crystal & space group & case & theory & remark & result \\
\hline
diamond cubic Si & Fd-3m & N on Si's site next to interstitial O, charge +1, Cs symmetry, local vibrational mode: the 3rd highest of 3 & RPBE at r2SCAN's lattice & - & harmonic wavenumber (64-site cell, one k-point) 546 cm-1 \\
low quartz (SiO2) & - & (P_Si–H_i) defect complex, charge 0, C1 symmetry, local vibrational mode: the 3rd highest of 6, a bend or wag of H across its bond to P & HSE06 at r2SCAN's lattice & may lie within the host's longitudinal optical band & harmonic wavenumber 1273 cm-1 \\
β-Si3N4(0001) with 6.0 NH2 and 6.0 NH per nm² & - & band of the antisymmetric N-H stretch of weakly hydrogen-bonded NH2 bonded to Si (2 modes per cell) at the reacting site before the step N-H* + SiMe2(NMe2)2 → N-SiMe(NMe2)2* + CH4, 1.5 nm² cell & DFT-PBEsol & such values missed their lab check in r2SCAN+rVV10 & harmonic wavenumber (intensity-weighted mean) 3509 cm-1 \\
hydroxylated monoclinic HfO2(-111), with 2.3 terminal OH and 2.3 bridging OH per nm² & - & band of the bend of OH bonded to two Hf (the lower in wavenumber of 2 such; 3 modes per cell), 1.3 nm² cell & DFT-PBEsol & such values missed their lab check in r2SCAN+rVV10 & harmonic wavenumber (intensity-weighted mean) 1024 cm-1 \\
otherwise hydrogen-terminated Ge(110) surface & - & band of the Ge-Si stretch of SiH2 bonded to C and Ge (one mode per cell) at the reacting site after the step SiH3CH3(g) → SiH2CH3* + H* (at two bonded surface atoms (bare Ge and bare Ge)), 1.4 nm² surface cell & rev-vdW-DF2 & the product may have lower forms & harmonic wavenumber 324 cm-1 \\